Simulation summary

| formula | symmetry | method | result |
|---|---|---|---|
| RbZn2(BO3)Cl2 | R32, rhombohedral | r2SCAN meta-GGA | enthalpy of formation -2.04 eV atom⁻¹ |
| Y3Ag5Al6 | Immm, orthorhombic | r2SCAN meta-GGA | density of states at the Fermi energy 0.39 per eV per atom |